## hexagonal Pt-Hg-Pb compound Pt2HgPb3 in P-6m2
PBE results
density: 12.83 g/cm³
energy above competing phases: 37 meV/atom
cohesive energy: 3.48 eV/atom
states at Fermi level: 0.54 per eV per atom

## hexagonal rubidium selenide RbSe in P6_3/m
r²SCAN results
density: 3.60 g/cm³
energy above competing phases: 42 meV/atom
cohesive energy: 2.70 eV/atom
states at Fermi level: 0.51 per eV per atom

## hexagonal Hf-Ti-Ta compound HfTi4Ta in P6/mmm
r²SCAN results
density: 8.42 g/cm³
cohesive energy: 5.47 eV/atom
states at Fermi level: 0.911 per eV per atom

## tetragonal LiBF4 (lithium tetrafluoroborate) in I-4
r2SCAN+rVV10 results
density: 1.96 g/cm³
cohesive energy: 5.08 eV/atom
expt.: LiBF4 (P3121): density = 1.967 g/cm³